First-principles data

ScNi4Sn (F-43m)
functional: r²SCAN
plasma frequency: 3.0 eV
Fermi velocity vF (rms): 0.27 ×10⁶ m/s
sum of the spin-up and spin-down DOS at the Fermi energy: 0.60 per eV per atom
λe-ph: 0.38
λtr: 0.38
energy below which phonons contribute 50% of the transport coupling constant λtr: 12 meV

YCuSb2 (P4/nmm)
functional: PBEsol+SOC
plasma frequency: 4.9 eV
Fermi velocity vF (rms): 0.88 ×10⁶ m/s
sum of the spin-up and spin-down DOS at the Fermi energy: 0.26 per eV per atom
λe-ph: 0.33
λtr: 0.36
energy below which phonons contribute 50% of the transport coupling constant λtr: 14 meV

YGe2 (Cmmm)
functional: r²SCAN
a-axis plasma energy: 3.8 eV
ωp (E ∥ b): 2.9 eV
Drude plasma energy ħω_p in the c direction: 4.1 eV

Ba2IrO3 (Immm)
functional: r²SCAN
plasma frequency: 3.0 eV
Fermi velocity vF (rms): 0.48 ×10⁶ m/s
logarithmic average phonon frequency ω_log: 22 meV
α²F(ω)/ω-weighted RMS phonon energy: 39 meV
λ⟨ω²⟩: 120 meV²
phonon energy at which the cumulative electron-phonon coupling λ(ω) reaches half its total: 17 meV

HfTi2O (Cmmm)
functional: r²SCAN
plasma frequency: 3.8 eV
Fermi velocity vF (rms): 0.41 ×10⁶ m/s
logarithmic average phonon frequency ω_log: 25 meV
α²F(ω)/ω-weighted RMS phonon energy: 30 meV
λ⟨ω²⟩: 260 meV²
phonon energy at which the cumulative electron-phonon coupling λ(ω) reaches half its total: 26 meV

Rh2CuB (Cmcm)
functional: r²SCAN
plasma frequency: 4.6 eV
Fermi velocity vF (rms): 0.38 ×10⁶ m/s
logarithmic average phonon frequency ω_log: 19 meV
α²F(ω)/ω-weighted RMS phonon energy: 28 meV
λ⟨ω²⟩: 190 meV²
phonon energy at which the cumulative electron-phonon coupling λ(ω) reaches half its total: 19 meV

YIrAl5 (P4/mmm)
functional: PBEsol+SOC
plasma frequency: 4.6 eV
Fermi velocity vF (rms): 0.75 ×10⁶ m/s
logarithmic average phonon frequency ω_log: 21 meV
α²F(ω)/ω-weighted RMS phonon energy: 25 meV
λ⟨ω²⟩: 160 meV²
phonon energy at which the cumulative electron-phonon coupling λ(ω) reaches half its total: 21 meV

hexagonal Ni3Sn
functional: r²SCAN
plasma frequency: 4.1 eV
Fermi velocity vF (rms): 0.39 ×10⁶ m/s
logarithmic average phonon frequency ω_log: 18 meV
α²F(ω)/ω-weighted RMS phonon energy: 20 meV
λ⟨ω²⟩: 64 meV²
phonon energy at which the cumulative electron-phonon coupling λ(ω) reaches half its total: 19 meV